Calculated properties

compound, case, theory, minimum non-bonding separation of adsorbate F from surface In [angstrom], largest change in d(C–F) from the free to the adsorbed molecule [angstrom]
CF4 on the clean bixbyite In2O3(111) surface, "intact molecule, surface coverage 0.56 nm^-2", r2SCAN+rVV10, 2.87, -0.015